Simulation summary

Within r2SCAN, orthorhombic Mn2FeIr2CoAlGa [Pmm2] (1/1 SL) is found to have a maximum local spin moment of 3.521 μB.

Within GW (G₀W₀@HSE06), tetragonal Nb2CoIrSi2 [P-4m2] (1/1 SL) is found to have a calculated electronic band gap of 0.68 eV.

Rh2BiSbS2 [P21] (2 + 2 superlattice) was studied in MACE-MPA-0 (machine-learned potential), where its Hill-averaged shear modulus G_H equals 56.42 GPa, its Young's modulus (Voigt–Reuss–Hill average) equals 145.6 GPa, its Γ-point frequency of the computational cell's topmost phonon branch equals 285.8 cm^-1, its Poisson's ratio (Hill) equals 0.290, its longitudinal sound speed in the polycrystalline material equals 4.721 km/s and its v_t (polycrystal) equals 2.567 km/s.

Within r2SCAN, orthorhombic MoFe3 [Cmcm] (remark: doubtful) is found to have a ΔE_f of 0.15 eV/atom.

orthorhombic V2SnSb [Pmma] (2/2 SL) was studied in PBEsol, where its average DOS within approximately ±0.4 eV of the Fermi level equals 0.736 states/eV per atom.

InBiTe2 [R-3m] was studied in PET-OMAD-S+D3(BJ) (machine-learned potential), where its K_0 equals 43 GPa.

Within r2SCAN, monoclinic Ga4P2SbAs [Cm] (1/1 SL) is found to have a hole eff. mass (directional harmonic avg.) of 0.177 m_0.

Ti2Pt3 [Cmcm] was studied in r2SCAN-L, where its calculated electronic band gap equals 0.00 eV.

cubic TaNbCr4 [F-43m] was studied in OFR2, where its average DOS within approximately ±0.4 eV of the Fermi level equals 1.043 states/eV per atom.

tetragonal Pt4CoNi [P4/nmm] (2/2 SL) was studied in PBEsol, where its Poisson's ratio (Hill) equals 0.323, its longitudinal sound speed in the polycrystalline material equals 4.708 km/s, its v_t (polycrystal) equals 2.407 km/s and its θ_D from elastic constants equals 336.1 K.

monoclinic ZrTiCl4Br4 [P2] (1/1 SL) was studied in HSE06+D3, where its calculated electronic band gap equals 3.21 eV.

Within r2SCAN, monoclinic ZrTiGe4 [P2/c] (2/2 SL) is found to have an average DOS within approximately ±0.4 eV of the Fermi level of 0.340 states/eV per atom.

ScNbCN [P-6m2] (2 + 2 superlattice) was studied in r2SCAN, where its ΔE_f equals -1.27 eV/atom.

monoclinic HgZnS2 [Cm] was studied in PET-MAD-S 1.6 (machine-learned potential), where its K_0 equals 64 GPa.

Within MS2, rhombohedral CsRbBr2Cl4 [R-3m] (1/1 SL) (remark: doubtful: it includes the strain energy of another functional's geometry) is found to have a ΔE_f of -1.21 eV/atom.

monoclinic Sr2AlInSn3 [C2/m] (2/2 SL) was studied in SevenNet-l3i5 (machine-learned potential), where its K_0 equals 33 GPa.